Computed values

| formula | space group | case | method | result |
|---|---|---|---|---|
| CuNb<sub>2</sub>C | P6<sub>3</sub>/mmc | - | PBEsol | B<sub>0</sub> 192 GPa |
| BiSnAg<sub>2</sub>Au<sub>2</sub>(100) surface | I4mm | slab thickness = 4.1 Å | r2SCAN | surface energy 0.68 J m⁻² |